DFT results

monoclinic Mn₂VO₅ [C2/c] by r2SCAN+U → maximal altermagnetic spin-splitting energy 0.26 eV, average AM spin splitting 0.080 eV, stabilization energy of the best altermagnetic state over the best non-altermagnetic state 4.3 meV per magnetic atom
rhombohedral molybdenum trifluoride [R-3c] by r2SCAN+U → maximal altermagnetic spin-splitting energy 0.04 eV, stabilization energy of the best altermagnetic state over the best non-altermagnetic state 3.4 meV per magnetic atom